DFT results

We ran AMSET without the carriers' screening of phonons (r2SCAN's bands fitted to HSE06's, with spin-orbit coupling) on MgSn2O3 in Pnma and found that its share of polar phonons in the pure crystal's scattering of holes at 600 K is 98 %, its ratio of the best axis's peak power factor with holes at 600 K by AMSET to the worst axis's at that doping is 3.1, its peak power factor with holes at 600 K by AMSET along the best axis is 6.3 μW/(cm K²), its conductivity with 10¹⁹ holes per cm³ at 600 K by AMSET is 16 S/cm and its mobility with 10¹⁹ holes per cm³ at 600 K by AMSET is 10 cm²/(V s).

We ran Boltzmann equation in the hybrid HSE06 on NaPtGaO4 (sodium platinum gallium oxide) in Imma and found that its share of the lattice thermal conductivity that is tunnelling between modes at 300 K by the Boltzmann equation in HSE06 is 1.41 %, its ratio of the best direction's lattice thermal conductivity to the worst's at 300 K by the Boltzmann equation in HSE06 is 1.61, its lattice thermal conductivity in its worst direction at 300 K by the Boltzmann equation in HSE06 is 17.26 W/(m K), its mean width of the phonons, as a share of their frequency, at 300 K by the Boltzmann equation in HSE06 is 1.19 % and its mean lattice thermal conductivity in HSE06 at 300 K is 21.4 W/(m K).

When Cd4MnTe5 (cadmium manganese telluride) in I-4 is calculated with r2SCAN, the largest atomic moment is 4.40 μB, the magnetisation is 0.00 T and the lead of parallel spins over the best other order is -5 meV per magnetic atom.

We ran r2SCAN on the (010) face of Hf3AlO (hafnium aluminum oxide) in Cmcm and found that its surface energy is 1.6 J/m².